First-principles data

We ran HSE06 on orthorhombic RbKCuTaSe4 in F222 and found that its calculated bandgap is 2.87 eV.
When TiMnSi in P-62m is calculated with r2SCAN, the modulus of rigidity (G) is 89 GPa and the Young modulus is 215 GPa.
We ran HSE06 on trigonal RbLiMg2I6 in P-31m and found that its calculated bandgap is 4.60 eV.
We ran r2SCAN+rVV10 on tetragonal NaHf8Cu4Si8As4Te2Se2Cl in I4/mmm and found that its magnetic moment is 0.00 μB/atom.
We ran r2SCAN on trigonal MgIn4SnTe4I3Br in P3m1 and found that its bulk modulus is 13 GPa.
We ran r2SCANh on triclinic Cu6Cd6Al5GeS18 in P1 and found that its formation enthalpy is -0.85 eV per atom.
When orthorhombic NaSr2I5 in Pbam is calculated with HSE06+D3, the magnetic moment is 0.00 μB/atom.
When monoclinic LaTh2C6 in C2/c is calculated with r2SCAN, the magnetic moment is 0.00 μB/atom.
We ran r2SCAN on the (101) surface of monoclinic AgPO3 in P21/c and found that its specific surface energy is 0.24 J/m².
We ran r2SCAN on the (001) surface of orthorhombic K2ZnH4 in Pnma and found that its ionization potential (IP) is 4.44 eV.
We ran r2SCAN+rVV10 on rhombohedral Bi13Te12Se4Cl8 in R-3m and found that its bulk modulus is 24 GPa.
We ran r2SCAN+rVV10 on orthorhombic Cs2Ge2SiO7 in Pmn21 and found that its modulus of rigidity (G) is 30 GPa and its Young modulus is 78 GPa.